Formula  Space group  Functional  Effective mass of electrons [m0]
SiTe2  I-42d  r2SCAN  0.42